{"compound": "β-Ga2O3", "space_group": "C2/m", "system": "H interstitial defect neighboring a C dopant on an O site (H_{i}–C_{O}), oxygen site having 3 gallium neighbours, mean distance 1.91 Å, excess of spin-up over spin-down worth 0 μB at charge +1 and 1 μB at charge 0, charge +1 relaxed to a metastable form", "method": "HISS", "remark": "a lower electronic state was found; one charge is never the lowest (negative U); one vibration describes it poorly; the host also self-traps holes; such barriers missed their lab check, and real ones can be far lower", "classical capture barrier from the configuration-coordinate curves (hole capture at charge 0) [eV]": 0.20}